Simulation summary

Task: estimate the DFT-PBEsol result for γ-AlTi in P4/mmm, #123 (at 8 GPa).
Answer: elastic Debye temperature θ_D 583.4 K

Q: What does DFT-PBEsol give for IMg2P in R-3m, #166?
A: The lowest optical phonon frequency at Γ (imaginary shown as negative) is 23.57 cm⁻¹, the ε_∞ (isotropic average) is 7.561, the average lattice thermal conductivity at 300 K is 1.688 W/mK, the lattice contribution to the thermal conductivity normal to the c axis at 300 K is 2.022 W/mK, the κ_L along the c axis at 300 K is 1.018 W/mK and the direction-averaged lattice contribution to the thermal conductivity at 300 K with every element isotopically pure is 1.708 W/mK.

Task: estimate the PET-OMAD-S (machine-learned potential) result for LiSe2Y in R-3m, #166.
Answer: G_H 27.24 GPa, Hill-averaged Young's modulus 67.40 GPa, elastic stiffness constant C11 92.21 GPa, elastic stiffness constant C12 23.56 GPa, elastic stiffness constant C13 21.60 GPa and elastic stiffness constant C33 70.07 GPa

Q: What does DFT-PBEsol give for HfN3V2 in P-3m1, #164?
A: The density of states N(E) averaged over approximately E_F ± 0.2 eV is 0.701 states/eV per atom, the isotropically averaged Drude plasma energy is 5.367 eV, the ab-plane unscreened plasma frequency is 5.334 eV, the Drude plasma energy ħω_p along the c axis is 5.433 eV, the mean ρ_0 × λ over crystal directions is 6.984 10⁻¹⁶ Ω m² and the bulk resistivity × MFP, basal plane is 6.857 10⁻¹⁶ Ω m².

Q: What does PW91 give for B2VZr in P4/mmm, #123 (on the lattice of ZrVC2)?
A: The density of states N(E) averaged over approximately E_F ± 0.2 eV is 0.338 states/eV per atom and the Fermi-surface average of v_F is 6.680 10⁵ m/s.

Q: What does PET-OMAD-S (machine-learned potential) give for Al2NP in P-4m2, #115?
A: The formation energy from the elements is -0.76 eV atom⁻¹.

Q: What does DFT-r2SCAN give for AlB2-type B2Nb (-1% uniaxial strain along [11-20]) (remark: without LO-TO splitting)?
A: The ω_max(Γ) is 823 cm⁻¹.

Task: estimate the rev-vdW-DF2 result for cubic O3Re in Pm-3m, #221 (+2.4% biaxial strain in the (001) plane).
Answer: ρλ along the c-axis 13.62 10⁻¹⁶ Ω m², E_strained − E_unstrained 28.97 meV per atom and average in-plane normal stress (+ tensile, − compressive) 13.86 GPa

Task: estimate the DFT (LDA) result for RbBr in Fm-3m (on the lattice of RbI).
Answer: computed E_g (direct) 3.743 eV
As measured, unstrained RbBr (rocksalt, Fm-3m) has a band gap of 7.4 eV.

Task: estimate the DFT-PBE result for GaInN3Sc in P3m1, #156.
Answer: V/N 11.5 Å³ per atom

Task: estimate the PET-OMAD-S (machine-learned potential) result for Hf3N4Ti in P-6m2, #187.
Answer: V/N 10.9 Å³ per atom

Task: estimate the DFT-PBEsol result for MgSSeZn in Pmm2, #25 (+2.4% biaxial strain in the (010) plane).
Answer: a-axis lattice constant 4.050 Å, unit-cell parameter b 3.923 Å, unit-cell parameter c 5.802 Å, ρ_calc 3.615 g/cm³, mean distance to the closest neighbouring atom 2.422 Å and minimum distance from Se to its nearest neighbors 2.447 Å

Q: What does DFT (LDA) give for HfPd2Ga in Fm-3m?
A: The V/N is 15.5 Å³ per atom.

Task: estimate the DFT-PBEsol result for Mo2NbW in P2/m, #10 (on the lattice of TaNbMo2).
Answer: mean distance to the closest neighbouring atom 2.739 Å and average W-site bond length (8 nearest neighbors) 2.763 Å

Task: estimate the DFT-PBE result for InPd2Sb in P-6m2, #187.
Answer: V/N 20.8 Å³ per atom

Task: estimate the DFT-PBEsol result for AlInN2 in R-3m, #166 (-1% biaxial strain in the (0001) plane).
Answer: computed energy band gap 2.00 eV
Measurements on Al0.5In0.5N (alloy, wurtzite, P63mc) find an optical gap of 2.56 eV (film, sputtered on sapphire, degenerate n-type 10^20-10^21 cm-3, Burstein-Moss shifted).